Computed values

With r2SCAN meta-GGA, we obtain for CeCo9Si4 in I4/mcm, #140 a mean Bader charge on cerium atoms of 1.62 e, a mean Bader charge on cobalt atoms of -0.23 e and a mean Bader charge on silicon atoms of 0.11 e.